YLuBi (P4/nmm), with the lattice vectors of YLuSb | r2SCAN meta-GGA | average nearest-neighbor distance 3.123 Å | average distance from the Bi site to its 9 nearest neighbors 3.188 Å